* polar orthorhombic (space group No. 29) Hf₀.₅Zr₀.₅O₂ co-substituted with La (12.5% of cation sites) and Ti (6.25% of cation sites) plus compensating O-site vacancies (3.12% of O sites), unstressed, a single quasi-random Hf₁₃Zr₁₃La₄Ti₂O₆₂ supercell, uniform P reversal in which polar and spacer layers trade places: HSE06 on r²SCAN+rVV10 geometries (remark: not checked against measurements; includes an atom's hop to another site) ferroelectric switching barrier 44.5 meV per formula unit
* Hf₀.₅Zr₀.₅O₂:Ce (Pca2₁, Ce on 6.25% of cation sites), (001) epitaxial film, +2% biaxial strain, alloy modeled by one Hf₁₅Zr₁₅Ce₂O₆₄ SQS, polarization reversal of 32 formula units along the lowest path found without constraints: r²SCAN+rVV10 (remark: not checked against measurements; the path passes a structure below both polar states; its saddle is one of uniform reversal) ferroelectric switching barrier 16.6 meV per formula unit
* wurtzite-structure Al₀.₆₇Sc₀.₃₃N with 4.17% of its cation sites occupied by In, 0 GPa, one Al₃₀Sc₁₆In₂N₄₈ quasirandom supercell, lowest of the unconstrained ferroelectric switching paths found, 48 formula units: r²SCAN+rVV10 (remark: not checked against measurements) ferroelectric switching barrier 66.9 meV per formula unit
* wurtzite GaN with Ca on 8.33% of the cation sites and Si on 8.33% of the cation sites, stress-free, one quasi-random Ga40Ca4Si4N48 cell, lowest unconstrained path found for polarization reversal in 48 formula units: DFT-r2SCAN (remark: not checked against measurements) ferroelectric switching barrier 91.3 meV per formula unit
* HfO₂ (polar orthorhombic, Pca2_1) with Si on 6.25% of cation sites, dopants filling adjacent cation planes in turn, the planes perpendicular to the orthorhombic c axis of the polar phase, zero stress, Hf₃₀Si₂O₆₄ supercell, homogeneous switching with the polar and spacer layers exchanging roles: HSE06 on r²SCAN+rVV10 geometries (remark: not checked against measurements; may be too low, as this method's own top may lie elsewhere; another path to the same state is lower) ferroelectric switching barrier 23.2 meV per formula unit
* Ga,Ta-codoped polar orthorhombic HfO₂ (Pca2₁) with 12.5% Ga and 12.5% Ta on the cation sites, 0 GPa, one Hf₂₄Ga₄Ta₄O₆₄ quasirandom supercell, lowest of the unconstrained ferroelectric switching paths found, 32 formula units: r²SCAN+rVV10 (remark: not checked against measurements; the saddle is unconfirmed) ferroelectric switching barrier 13.5 meV per formula unit
* wurtzite Al0.67Sc0.33N with Ti on 6.25% of the cation sites and compensating vacancies on 2.08% of the cation sites, stress-free, one quasi-random Al28Sc16Ti3N48 cell, lowest unconstrained path found for polarization reversal in 48 formula units: r²SCAN+rVV10 (remark: not checked against measurements) ferroelectric switching barrier 33.9 meV per formula unit
* polar orthorhombic (Pca21) ZrO2 with Al on 6.25% of the cation sites and compensating vacancies on 1.56% of the O sites, (111) film at +2% biaxial strain, one quasi-random Zr30Al2O63 cell, uniform polarization reversal with oxygen crossing the cation planes, through Pbcm: r²SCAN+rVV10 (remark: not checked against measurements; the polar phase is strongly distorted) ferroelectric switching barrier 154.0 meV per formula unit, end-point energy difference of the switching path (final minus initial) at fixed dopant arrangement 13.7 meV per formula unit, Ps along c (ΔP/2) 80.4 μC/cm2, spontaneous polarization in the film thickness direction 45.7 μC/cm2
* Lu,Nb-codoped polar orthorhombic HfO₂ (Pca2₁) with 3.12% Lu and 3.12% Nb on the cation sites, 0 GPa, one Hf₃₀LuNbO₆₄ quasirandom supercell, lowest of the unconstrained ferroelectric switching paths found, 32 formula units: HSE06 on r²SCAN+rVV10 geometries (remark: not checked against measurements) ferroelectric switching barrier 68.7 meV per formula unit
* Pca2₁ ZrO₂ with Ce on 6.25% of cation sites, the dopants filling neighbouring cation planes one after another along b, tetragonal-phase-mediated homogeneous ferroelectric switching, Zr₃₀Ce₂O₆₄ supercell, zero external stress: HSE06 on r²SCAN+rVV10 geometries (remark: not checked against measurements) ferroelectric switching barrier 32.6 meV per formula unit
* Ga-doped polar orthorhombic Hf₀.₅Zr₀.₅O₂ (Pca2₁) with Ga on 6.25% of cation sites and charge-compensating vacancies on 1.56% of O sites, (111) epitaxial film, 0% biaxial strain, alloy modeled by one Hf₁₅Zr₁₅Ga₂O₆₃ SQS, polarization reversal of 32 formula units along the lowest path found without constraints: DFT-r2SCAN (remark: not checked against measurements) ferroelectric switching barrier 27.7 meV per formula unit
* HfO₂:Sn (Pca2₁, Sn on 6.25% of cation sites), stress-free, single Hf₃₀Sn₂O₆₄ special quasirandom structure, collective polarization reversal through the Pbcm intermediate with oxygen crossing the cation planes: DFT (LDA) (remark: not checked against measurements) ferroelectric switching barrier 164.2 meV per formula unit, end-point energy difference of the switching path (final minus initial) at fixed dopant arrangement 0.2 meV per formula unit, Ps along c (ΔP/2) 68.6 μC/cm2
* polar orthorhombic (Pca21) ZrO2 with Ce on 12.5% of the cation sites, with the dopants filling adjacent cation planes in turn, normal to the polar phase's b axis, stress-free, Zr28Ce4O64 cell, uniform polarization reversal through the tetragonal structure: HSE06 on r²SCAN+rVV10 geometries (remark: not checked against measurements) ferroelectric switching barrier 21.4 meV per formula unit
* polar orthorhombic (Pca21) ZrO2 with Sc on 6.25% of the cation sites and compensating vacancies on 1.56% of the O sites, (001) film at +2% biaxial strain, one quasi-random Zr30Sc2O63 cell, uniform polarization reversal with the polar and spacer layers swapping roles: r²SCAN+rVV10 (remark: not checked against measurements; the path passes a structure below both polar states) ferroelectric switching barrier 20.7 meV per formula unit
* w-AlN with 8.33% B on the cation sublattice, ordered as complete columns parallel to c, no applied stress, Al₄₄B₄N₄₈ supercell, polarization reversed uniformly by way of the layered hexagonal phase: DFT-r2SCAN (remark: not checked against measurements) ferroelectric switching barrier 328.3 meV per formula unit, end-point energy difference of the switching path (final minus initial) at fixed dopant arrangement 0.0 meV per formula unit
* La,Ta-codoped polar orthorhombic ZrO₂ (Pca2₁) with 3.12% La and 3.12% Ta on the cation sites, 0 GPa, one Zr₃₀LaTaO₆₄ quasirandom supercell, lowest of the unconstrained ferroelectric switching paths found, 32 formula units: DFT (LDA) (remark: not checked against measurements) ferroelectric switching barrier 26.2 meV per formula unit
* (Mg, Zr)-codoped w-GaN with Mg on 25% and Zr on 25% of cation sites, fully relaxed, one Ga₂₄Mg₁₂Zr₁₂N₄₈ SQS, uniform switching through the layered hexagonal (P6_3/mmc) structure: DFT-PBEsol (remark: not checked against measurements) ferroelectric switching barrier 102.8 meV per formula unit, end-point energy difference of the switching path (final minus initial) at fixed dopant arrangement -1.2 meV per formula unit, Ps along c (ΔP/2) 105.8 μC/cm2
* Ba-doped polar orthorhombic ZrO₂ (Pca2₁) with Ba on 3.12% of cation sites and charge-compensating vacancies on 1.56% of O sites, (001) epitaxial film, biaxial strain of +2%, alloy modelled by one Zr₃₁BaO₆₃ SQS, spatially uniform switching where the spacer layers turn polar and the polar layers turn into spacers: DFT-r2SCAN (remark: not checked against measurements) ferroelectric switching barrier 17.9 meV per formula unit, end-point energy difference of the switching path (final minus initial) at fixed dopant arrangement 16.4 meV per formula unit, Ps along c (ΔP/2) 37.5 μC/cm2
* wurtzite GaN with Sc on 16.7% of the cation sites, (0001) film at +3% biaxial strain, one quasi-random Ga40Sc8N48 cell, lowest unconstrained path found for polarization reversal in 48 formula units: DFT-r2SCAN (remark: not checked against measurements) ferroelectric switching barrier 82.0 meV per formula unit
* wurtzite Al0.75Sc0.25N with Lu on 12.5% of the cation sites, stress-free, one quasi-random Al30Sc12Lu6N48 cell, uniform polarization reversal through the layered hexagonal structure: DFT-PBEsol (remark: not checked against measurements) ferroelectric switching barrier 65.6 meV per formula unit, end-point energy difference of the switching path (final minus initial) at fixed dopant arrangement 6.8 meV per formula unit, Ps along c (ΔP/2) 102.1 μC/cm2
* wurtzite-structure AlN with 8.33% of its cation sites occupied by Sc, (0001) epitaxial film, +3% biaxial strain, alloy modeled by one Al₄₄Sc₄N₄₈ SQS, polarization reversal of 48 formula units along the lowest path found without constraints: DFT (LDA) (remark: not checked against measurements) ferroelectric switching barrier 69.0 meV per formula unit
* Mo-substituted orthorhombic Pca2_1 ZrO₂ (Mo on 6.25% of cation sites) compensated by vacancies on 3.12% of cation sites, stress-free, single Zr₂₉Mo₂O₆₄ special quasirandom structure, collective polarization reversal through the Pbcm intermediate with oxygen crossing the cation planes: HSE06 on r²SCAN+rVV10 geometries (remark: not checked against measurements) ferroelectric switching barrier 155.2 meV per formula unit
* polar orthorhombic (Pca21) Hf0.5Zr0.5O2, (001) film at -2% biaxial strain, one quasi-random Hf16Zr16O64 cell, lowest unconstrained path found for polarization reversal in 32 formula units: r²SCAN+rVV10 (remark: not checked against measurements; the path passes a structure below both polar states) ferroelectric switching barrier 30.4 meV per formula unit
* polar orthorhombic (space group No. 29) ZrO₂ co-substituted with Al (3.12% of cation sites) and Ga (3.12% of cation sites) plus compensating O-site vacancies (1.56% of O sites), stress-free, single Zr₃₀AlGaO₆₃ special quasirandom structure, collective polarization reversal through the Pbcm intermediate with oxygen crossing the cation planes: r²SCAN+rVV10 (remark: not checked against measurements) ferroelectric switching barrier 122.0 meV per formula unit, end-point energy difference of the switching path (final minus initial) at fixed dopant arrangement 10.5 meV per formula unit, Ps along c (ΔP/2) 72.5 μC/cm2